Simulation summary

Q: What does PBEsol give for CoCu in C2?
A: The density of states within about 0.2 eV of the Fermi level is 0.910 states/eV per atom, the spin polarisation near the Fermi level is -63.19 % and the largest spin moment on one atom is 1.621 μB.

Q: What does revM11 give for SnZnSSe in No. 186 (-1% isotropic strain within the (0001) plane)?
A: The computed smallest direct gap is 5.482 eV.

Q: What does mBJ give for AlScCu2Se4 in No. 121 (remark: doubtful)?
A: The hole mass (harmonic mean over directions) is 1.331 m_e.

Task: estimate the r²SCAN result for Ir3Ag2Co2 in No. 8 (+0.8% isotropic strain within the (001) plane) (remark: doubtful).
Answer: volume 15 Å³/atom

Task: estimate the r²SCAN result for MgMnSi in P4/nmm (remark: doubtful).
Answer: bulk modulus 76 GPa

Task: estimate the r²SCAN result for In3HgZn2Ba6 in No. 71 (sheared by +2.25% between the [010] and [100] axes).
Answer: density of states within about 0.4 eV of the Fermi level 0.738 states/eV per atom, energy relative to the unstrained cell 1.103 meV/atom and shear stress 0.429 GPa

Q: What does PBEsol give for Hf2V3Rh in R-3m?
A: The formation energy is -0.4 eV/atom.

Q: What does r²SCAN give for ordered LaFeSi0.5Ge1.5 in No. 2?
A: The volume is 19 Å³/atom.

Task: estimate the r²SCAN result for Ba4Au2SbP in P2/m (on the lattice of Ba4Au2AsP).
Answer: bulk modulus 31 GPa

Task: estimate the MACE-MPA-0 (machine-learned potential) result for CoNi3PtGe in P3m1 (remark: without LO-TO splitting).
Answer: highest zone-center phonon frequency 265 cm-1

Experiment gives MgGeP2 (sphalerite, F-43m) a density of 2.92 g/cm³ (298 K, X-ray).
Task: estimate the r²SCAN result for MgGeP2 in No. 38.
Answer: density 2.944 g/cm³, mean distance to the nearest neighbour 2.352 Å, lattice constant a 8.057 Å, lattice constant b 7.904 Å and lattice constant c 11.26 Å

Task: estimate the MACE-MPA-0 (machine-learned potential) result for KAgMnCl6 in P312.
Answer: volume 30 Å³/atom

Task: estimate the HSE06 result for Fe3Ni7 in C2/m (+4.5% biaxial strain in the (001) plane).
Answer: density of states within about 0.2 eV of the Fermi level 0.219 states/eV per atom, spin polarisation near the Fermi level 4.61 % and largest spin moment on one atom 3.523 μB

Task: estimate the r²SCAN result for Pt7Al3 in C2/m.
Answer: computed band gap 0.0 eV

Q: What does mBJ give for Sn3HfO8 in No. 3 (P = 12 GPa)?
A: The mean electron effective mass is 0.39 m_e.

Q: What does Stillinger-Weber (force field) give for Cd3ZnSe2Te2 in R3m?
A: The shear modulus (Hill average) is 24.20 GPa, the Young's modulus (Hill average) is 62.42 GPa, the elastic constant C11 is 84.06 GPa, the elastic constant C12 is 33.26 GPa, the elastic constant C13 is 30.82 GPa and the elastic constant C33 is 87.18 GPa.

Task: estimate the HISS result for RuCo2Si2 in No. 160 (cell parameters taken from Co2NiSi2).
Answer: net magnetic moment 0.4 μB/atom

Q: What does HSEsol give for Cu2BaO2 in No. 141 ((110) in-plane biaxial strain of +3%, no out-of-plane cell relaxation)?
A: The computed band gap is 2.8 eV.

Q: What does PBEsol give for ordered InP0.5As0.25Sb0.25 in No. 25?
A: The bulk modulus is 56 GPa.

Q: What does rev-vdW-DF2 give for ordered Si0.5Ge0.5SbSe3 in No. 148 (R-3 chemical order, 100% hetero-pairs)?
A: The energy relative to the R3 order is 0.177 meV/atom.

Q: What does PET-MAD-S 1.6 (machine-learned potential) give for InTlF6 in R-3 (on the lattice of BiTlF6)?
A: The bulk modulus is 14 GPa.

Q: What does r2SCAN-L give for W3Ta2 in No. 166?
A: The volume is 17 Å³/atom.

Q: What does r²SCAN give for TaNi3 in P21/m?
A: The formation energy is -0.3 eV/atom.

Q: What does HSE06 give for NiPt2Fe in No. 123 ((001) in-plane biaxial strain of +1.5%, no out-of-plane cell relaxation)?
A: The net magnetic moment is 1.4 μB/atom.